formula & system & method & remark & standard Gibbs energy change at 25 °C [kJ/mol] \\
\hline
aqueous conversion of [CeF(H2O)7]²⁺ (distorted dodecahedral, doublet) to [CeF(H2O)8]²⁺ (tricapped trigonal prismatic, doublet) & stoichiometry completed with H₂O(l) & PBE0-D3(BJ)/SMD//B3LYP-D4 with no outer waters & not checked against measurements & 9.6 \\
aqueous conversion of [Zn(HS)(H2O)4]⁺ (distorted trigonal bipyramidal, singlet) to [Zn(HS)(H2O)3]⁺ (tetrahedral, singlet) & balanced by liquid water; ligand, in any protonation state: sulfide & LC-ωPBE-D3(BJ)/SMD//B3LYP-D4 with no outer waters & not checked against measurements & -5.5 \\
aqueous conversion of [WO(C4H4O5)(OH)2] (distorted octahedral, singlet, ligand bound by 1 alcohol O and 2 carboxyl O, protonated at carboxyl O) to [WO2(C4H5O5)(OH)(H2O)] (octahedral, singlet, ligand bound by 1 alcohol O and 1 carboxyl O, protonated at carboxyl O ×2) & balanced by liquid water; ligand, in any protonation state: L-malate & ωB97M-V/SMD//B3LYP-D4 with no outer waters & not checked against measurements & 11.8 \\
the aqueous conversion of [Cu(S2O3)(H2O)3] (square pyramidal, doublet, ligand bound by 1 S and 1 sulfuryl O) to [Cu(S2O3)(H2O)2] (square planar, doublet, ligand bound by 1 S and 1 sulfuryl O) & balanced by liquid water; ligand, in any protonation state: thiosulfate & r2SCAN-D4/SMD//B3LYP-D4 with no outer waters & not checked against measurements & 9.5 \\
aqueous conversion of [MnCl3(H2O)2]⁻ (trigonal bipyramidal, sextet) to [MnCl3(H2O)]⁻ (tetrahedral, sextet) & stoichiometry completed with H₂O(l) & ωB97M-V/SMD//B3LYP-D4 with no outer waters & not checked against measurements & -3.2 \\
the aqueous conversion of [ScF5(H2O)]²⁻ (octahedral, singlet) to [ScF5]²⁻ (trigonal bipyramidal, singlet) & balanced by liquid water & ωB97M-V/SMD//B3LYP-D4 with no outer waters & not checked against measurements & 3.6 \\
aqueous conversion of [TiO(C2H4NO2)(OH)3(H2O)]²⁻ (distorted octahedral, singlet, ligand bound by 1 amine N) to [TiO(C2H4NO2)(OH)3]²⁻ (trigonal bipyramidal, singlet, ligand bound by 1 amine N) & balanced by liquid water; ligand, in any protonation state: glycinate & PBE0-D3(BJ)/SMD//B3LYP-D4 with no outer waters & not checked against measurements & -15.4 \\
aqueous conversion of [TaF5(H2O)2] (capped octahedral, singlet) to [TaF5(H2O)] (octahedral, singlet) & stoichiometry completed with H₂O(l) & r2SCAN-D4/SMD//B3LYP-D4 with no outer waters & not checked against measurements & -16.4 \\
aqueous conversion of [PbCl(H2O)3]⁺ (distorted seesaw, singlet) to [PbCl(H2O)4]⁺ (square pyramidal, singlet) & stoichiometry completed with H₂O(l) & r2SCAN-D4/SMD//B3LYP-D4 with no outer waters & not checked against measurements & 5.3 \\
conversion of singlet distorted octahedral [TiCl(OH)3(H2O)2] to singlet trigonal bipyramidal [TiCl(OH)3(H2O)] in aqueous solution & stoichiometry completed with H₂O(l) & ωB97M-V/SMD//B3LYP-D4 with no outer waters & not checked against measurements & 4.9 \\
aqueous conversion of [Al(C2HO4)(H2O)4]²⁺ (octahedral, singlet, ligand bound by 2 carboxyl O, protonated at carboxyl O) to [Al(C2HO4)(H2O)5]²⁺ (octahedral, singlet, ligand bound by 1 carboxyl O, protonated at carboxyl O) & balanced by liquid water; ligand, in any protonation state: oxalate & PBE0-D3(BJ)/SMD//B3LYP-D4 with no outer waters & not checked against measurements & -2.9 \\
aqueous conversion of [Zn(H2NSO3)(H2O)5]⁺ (octahedral, singlet, ligand bound by 1 amide N) to [Zn(H2NSO3)(H2O)4]⁺ (trigonal bipyramidal, singlet, ligand bound by 1 amide N) & balanced by liquid water; ligand, in any protonation state: sulfamate & ωB97M-V/SMD//B3LYP-D4 with no outer waters & not checked against measurements & 13.9 \\
aqueous conversion of [Ni(NO3)(OH)(H2O)4] (octahedral, triplet, ligand bound by 1 O) to [Ni(NO3)(OH)(H2O)3] (octahedral, triplet, ligand bound by 2 O) & balanced by liquid water; ligand, in any protonation state: nitrate & ωB97M-V/SMD//B3LYP-D4 with no outer waters & not checked against measurements & -4.1 \\
aqueous conversion of [CeF4(H2O)2]⁻ (distorted octahedral, doublet) to [CeF4(H2O)3]⁻ (capped trigonal prismatic, doublet) & stoichiometry completed with H₂O(l) & ωB97M-V/SMD//B3LYP-D4 with no outer waters & not checked against measurements & 9.6 \\
the aqueous conversion of [Hf(NH2O)(OH)3(H2O)2] (distorted pentagonal bipyramidal, singlet, ligand bound by 1 O on N and 1 amine N) to [Hf(NH2O)(OH)3(H2O)] (trigonal prismatic, singlet, ligand bound by 1 O on N and 1 amine N) & balanced by liquid water; ligand, in any protonation state: hydroxylamine & ωB97M-V/SMD//B3LYP-D4 with no outer waters & not checked against measurements & 8.3 \\
aqueous conversion of [Sb(C6H6O7)(OH)] (distorted seesaw, singlet, ligand bound by 1 alcohol O and 2 carboxyl O, protonated at carboxyl O ×2) to [Sb(C6H6O7)(OH)(H2O)] (seesaw, singlet, ligand bound by 1 alcohol O and 1 carboxyl O, protonated at carboxyl O ×2) & balanced by liquid water; ligand, in any protonation state: citrate & LC-ωPBE-D3(BJ)/SMD//B3LYP-D4 with no outer waters & not checked against measurements & 15.9 \\
the aqueous conversion of [Cu(C2H8N2)(OH)] (T-shaped, singlet, ligand bound by 2 amine N) to [Cu(C2H8N2)(OH)] (linear, singlet, ligand bound by 1 amine N) & ligand, in any protonation state: ethylenediamine & ωB97M-V/SMD//B3LYP-D4 with 12 explicit outer waters and a learned potential's vibrations & not checked against measurements; unsure by about 10 kJ/mol & 10.0 \\
aqueous conversion of [Hf(CO3)(OH)2(H2O)3] (pentagonal bipyramidal, singlet, ligand bound by 2 O) to [Hf(CO3)(OH)2(H2O)2] (trigonal prismatic, singlet, ligand bound by 2 O) & balanced by liquid water; ligand, in any protonation state: carbonate & PBE0-D3(BJ)/SMD//B3LYP-D4 with no outer waters & not checked against measurements & 4.4 \\
aqueous conversion of [MoO(OH)2(H2O)3]⁺ (distorted octahedral, doublet) to [MoO(OH)2(H2O)2]⁺ (square pyramidal, doublet) & stoichiometry completed with H₂O(l) & ωB97M-V/SMD//B3LYP-D4 with no outer waters & not checked against measurements & 10.9 \\
aqueous conversion of [Cd(H2PO4)(H2O)5]⁺ (octahedral, singlet, ligand bound by 1 phosphoryl O, protonated at phosphoryl O ×2) to [Cd(H2PO4)(H2O)4]⁺ (octahedral, singlet, ligand bound by 2 phosphoryl O, protonated at phosphoryl O ×2) & balanced by liquid water; ligand, in any protonation state: phosphate & PBE0-D3(BJ)/SMD//B3LYP-D4 with no outer waters & not checked against measurements & 9.1 \\
aqueous conversion of [CoF6]³⁻ (octahedral, singlet) to [CoF6]³⁻ (octahedral, quintet) & - & PBE0-D3(BJ)/SMD//B3LYP-D4 with no outer waters & not checked against measurements; a species may have a lower form & -51.8 \\
aqueous conversion of [MoF2(OH)3(H2O)]⁻ (octahedral, triplet) to [MoF2(OH)3]⁻ (trigonal bipyramidal, triplet) & stoichiometry completed with H₂O(l) & ωB97M-V/SMD//B3LYP-D4 with 12 explicit outer waters and a learned potential's vibrations & not checked against measurements; unsure by about 10 kJ/mol & 13.0 \\
the aqueous conversion of [VO2(C2H4NO2)(H2O)] (distorted trigonal bipyramidal, singlet, ligand bound by 1 amine N and 1 carboxyl O) to [VO2(C2H5NO2)(OH)] (tetrahedral, singlet, ligand bound by 1 carboxyl O, protonated at amine N) & balanced by liquid water; ligand, in any protonation state: glycinate & r2SCAN-D4/SMD//B3LYP-D4 with no outer waters & not checked against measurements & -9.7 \\
the aqueous conversion of [Au(C2H5NO2)(OH)(H2O)2]²⁺ (square planar, singlet, ligand bound by 1 amine N, protonated at carboxyl O) to [Au(C2H4NO2)(H2O)2]²⁺ (square planar, singlet, ligand bound by 1 amine N and 1 carboxyl O) & balanced by liquid water; ligand, in any protonation state: glycinate & r2SCAN-D4/SMD//B3LYP-D4 with no outer waters & not checked against measurements & -14.8 \\